Simulation summary

GGA-PBEsol run on Cd₃F₂Br₄ (I4/mmm) finished: average electron effective mass = 0.26 m₀
GGA-PBE run on Co₈MoNb₂Ta (P3m1) finished: average volume per atom = 12.6 Å3/atom
LDA run on GaIn₄AsSb₄ (R3̄m) finished: density of states within about 0.2 eV of the Fermi energy = 0.573 states/eV per atom
LDA (VWN) run on CdSn2Se2Te (C2), C2 order with 50% unlike pairs finished: theoretical band gap E_g = 0.00 eV
r²SCAN+D3(BJ) run on InSb3STe2Se3 (Cm) (remark: doubtful: the gap is so narrow that the bands may be inverted) finished: hole effective mass m_h* harmonically averaged over directions = 0.434 m₀
LDA run on Ga₂Sb₃N₄As (Imm2) finished: enthalpy of formation = -0.07 eV per atom
GGA-PBE run on MoW₂O₉ (Cmmm), biaxial ε_∥ = +2%, (001) plane finished: average volume per atom = 15.9 Å3/atom
LDA run on Mo₃In (Fm3̄m) finished: density of states within about 0.2 eV of the Fermi energy = 0.812 states/eV per atom, Fermi-surface average of v_F = 3.845 10⁵ m/s